Simulation summary

We ran r²SCAN with semicore states on a Ga atom (bonded to 4 O at 1.78 to 1.97 Å) in a-InGaZnO4 (low density, 5.53 g/cc) (quenched sample no. 8, free of defects) (remark: such values missed their lab check; a learned potential made the glass; the sign means little, as η is near 1) and found that its ⁷¹Ga C_Q is -23.2 MHz.